Simulation summary

amorphous SiO2 with 4.1 OH per nm², etch step (*O)3SiF + PF5(g) → (*O)2SiF2 + *OPF4 (PF5 breaking the Si-O back bond), at the Si that starts bonded to F at 1.56, O at 1.61, O at 1.62 and O at 1.63 Å, whose 1.61 Å bond breaks, 1.45 nm² cell; HSE06-D3(BJ)//r2SCAN+rVV10 (remark: one patch of a glass that a learned potential made; one site of one small amorphous model; the surface is metastable, as it has a lower form); theoretical Eg of the thin slab before reaction, surface states included: 7.30 eV; energy of the highest occupied state of the initial slab, referenced to vacuum: -9.00 eV; lowest unoccupied level of the slab relative to the vacuum level before reaction: -1.70 eV; theoretical electronic gap of the thin slab model at the TS geometry, counting surface states: 7.21 eV; theoretical electronic gap of the thin slab model with surface-bound products, counting surface states: 7.45 eV
Cl-Si(100) surface (2×1, 1 Cl on each dimer atom), etch step (*Si)2(*SiCl)Si• + CH2F2(g) → (*Si)2(*SiCl)SiF + CH2F(g) (the dangling bond taking F from CH2F2), 1.18 nm² surface cell; HSE06-D3(BJ)//r2SCAN+rVV10 (remark: its electronic state is in doubt; its k-points omit Γ, so the gap may be too wide); theoretical electronic gap of the thin slab model at the TS geometry, counting surface states: 0.38 eV